r2SCAN+rVV10 with PBEsol's Born charges and ε∞ gives rutile-type TiO2 with 2 substitutional Al on the Ti sublattice and 1 vacancy on the O sublattice per 8-formula-unit cell (lowest-energy configuration found, (101) film under -2% biaxial strain, space group P1, ideal rutile axes, single domain, 0 K, constant strain) (remark: this method missed its lab check; undoped rutile TiO2 comes out much too soft) a permittivity between fields of ±1 MV/cm (normal to the film) of 56.8, a polarization induced by 1 MV/cm (normal to the film, in the stiffer sense) of 4.84 μC/cm² and an energy density stored at 1 MV/cm (normal to the film, in the stiffer sense) of 2.38 J/cm³.